r²SCAN+rVV10 gives Cu5Te2F [P1] a volume of 17 Å³ per atom. r²SCAN+U gives V8Sr16O31 [P1, No. 1] an energy of formation of -3.0 eV per atom. DFT (r2SCAN) predicts that In3C2 [P2/m, No. 10] has a net moment of 0.0 μB per atom. r²SCAN+rVV10 gives MoTaGaO7 [P21/c, No. 14] (no spin) a calculated least direct gap of 3.28 eV.